compound, space group, method, result
InScGaB2N5, Cm, PBEsol, heat of formation -0.6 eV atom⁻¹
Mg3Te2Se, Immm, r²SCAN, ρ 4.622 g/cm^3; mean NN distance 2.836 Å; lattice parameter a 4.089 Å; lattice parameter b 5.804 Å; unit cell dimension c 12.33 Å; mean distance between the tellurium site and the 6 closest atoms 2.948 Å